DFT results

| formula | symmetry | method | strongest infrared line [cm-1] | strongest infrared line's intensity [km/mol] | total infrared intensity [km/mol] | highest polar longitudinal frequency [cm-1] |
|---|---|---|---|---|---|---|
| K1 O8 P2 Sb1 | #148 | r2SCAN | 959 | 4151 | 8067 | 1289 |
| rubidium hexafluorobismuthate | #148 | r2SCAN | 543 | 427 | 1033 | 582 |
| silver metaphosphate | #14 | r2SCAN | 907 | 565 | 3059 | 1269 |
| As1 B1 F1 H4 N1 O4 | #9 | r²SCAN+rVV10 and r²SCAN | 900 | 1258 | 8977 | 3497 |
| O6 Sc3 Ti1 | #2 | PBEsol+U | 383 | 1570 | 10476 | 721 |
| BaTiO3 | C2221 | r2SCAN | 107 | 865 | 7984 | 780 |
| Cu1 K1 Na1 O10 Si4 | #2 | r²SCAN and HSE06 | 983 | 2342 | 11093 | 1195 |
| barium hexafluoroarsenate | #1 | r²SCAN+rVV10 and r²SCAN | 673 | 324 | 2837 | 784 |